crystal  theory  remark  Ta–O distance in the transition state, breaking bond [angstrom]  oxygen-hydrogen distance in the activated complex (bond being formed) [angstrom]  imaginary frequency of the transition state (magnitude, rigid slab) [1/cm]  net Bader charge of the adsorbate at the transition state [e]  ΔZPE‡ (forward) [eV]
elementary reaction Ta(CH3O)(NH2)* + H* → Ta(NH2)* + CH3OH* on ε-TaN(10-11) with N termination  rev-vdW-DF2  the saddle is only one stage's, and another may be higher; DFT didn't follow the whole path  4.58  0.98  99  0.68  0.04